First-principles data

SCAN predicts that Sn2Ag3Au3 (space group Pm) (remark: doubtful: it includes the strain energy of another functional's geometry) has a formation energy per atom of 0.1 eV/atom.
LDA gives TaBiO2Se2 (space group P3m1) (remark: doubtful: it includes the strain energy of another functional's geometry) a formation energy per atom of -0.9 eV/atom.
PET-OMat-S (machine-learned potential) predicts that ScKN2I2 (space group P4/mbm) has a formation energy per atom of -1.0 eV/atom.
Experimentally, FeTiO3 (ilmenite, R-3) has a formation enthalpy of -295.6 kcal/mol, or -2.564 eV/atom (298 K). PBEsol gives FeTiO3 (space group Cmcm) a formation energy per atom of -2.2 eV/atom.